{"compound": "single-layer MoS₂ with an amorphous HfO₂ overlayer", "system": "Mo atom (bonded to 5 S at 2.37 to 2.40 Å; 2.3 Å from the defect's centre; 3.0 Å into the monolayer MoS2 from the other interface) at an S vacancy (charge -2; spin moment 2 μB; 1.5 Å into the monolayer MoS2 from the interface) in a stack", "method": "HSE06 ΔSCF on HSE06+D3(BJ) geometries", "remark": "atoms' shifts narrowly missed their lab check; one small model of the interface; the mean of any spin-split line", "core-level Mo 3d binding-energy shift (relative to the mean line inside the monolayer MoS2 without the defect) [eV]": -1.47}
{"compound": "sandwich of m-phase HfO₂(010) between molybdenum (110) slabs (oxygen content raised by 5.6 atoms per nm²)", "system": "Mo atom (bonded to 1 H at 1.81 Å and 10 Mo at 2.61 to 3.28 Å; bonded to the added H; in the electrode's outer plane) at interstitial H (1.6 Å into the monoclinic HfO2(010) from the electrode's outer plane) in a stack", "method": "LAK ΔSCF on r2SCAN geometries", "remark": "atoms' shifts narrowly missed their lab check; one small model of the interface", "core-level Mo 3d binding-energy shift (relative to the same atom without the defect) [eV]": 0.08}